Crystal; Space group; Case; Method; Remark; Result
the reaction Rh(EtCp)(chd)* → Rh(chd)* + (EtCp)* on Rh(111) precovered with 7.6 O per nm²; -; 1.57 nm² cell, chd: 1,3-cyclohexadiene; harmonic transition-state theory on optB88-vdW//rev-vdW-DF2; "the same calculation in rev-vdW-DF2 missed its lab check on clean surfaces' barriers; the layer rearranges into a lower form than its reference; includes a transfer of charge that depends on the cell, and is probably overstated; the layer has a lower arrangement that the search missed; counts from the reactant's rearranged layer; the top may be too high, as its layer is in a higher form than the reactant's; the search may have missed a lower arrangement of the layer; DFT didn't follow the whole path; may be too fast, as any rise to the separated fragments isn't counted"; "log10 kf(200 °C) in s⁻¹ -1.1; log10 kf(300 °C) in s⁻¹ 1.1; log10 kf(400 °C) in s⁻¹ 2.7"
ZrSiO4; I41/amd; Y on Zr's site, charge 0, spin 1/2, about C1 symmetry, nucleus: O with 1 Si at 1.60 Å, 1 Zr at 2.16 Å and 1 Y at 2.37 Å, 2.46 Å from the atom with the most spin; r2SCAN on HSE06 geometries; the defect's images may have set the spin's place; "e²qQ/h for ¹⁷O 3.42 MHz; atomic spin population (Voronoi partitioning) 0.084 electrons"
clean α-quartz SiO2(0001) terminated with Si–O–Si bridges; -; reaction AlMe3 → AlMe2* + Me* (dissociative adsorption), simulation cell of area 1.44 nm²; RPBE//r2SCAN+rVV10; "r2SCAN+rVV10 missed its lab check on barriers; may be largely strain"; "barrier height ΔE‡ referenced to the adsorbed reactant state 2.74 eV; transition-state energy relative to the separated reactants 3.08 eV; overall ΔE‡ (greatest rise from any state to any that follows it) 3.08 eV"
iridium monosilicide; Pnma, orthorhombic; vacancy-mediated Ni diffusion, substitutional on the Ir site, paired with an Ir vacancy, b < a < c setting, chemical potentials limited by the elemental phases or spontaneous vacancy formation, competing compounds neglected; r²SCAN; "this method missed its lab check; an upper bound; diffusion in real samples may be far faster"; "activation energy of diffusion with equilibrium vacancies, Ir-rich 4.84 eV; activation energy of diffusion with equilibrium vacancies, Si-rich 3.37 eV"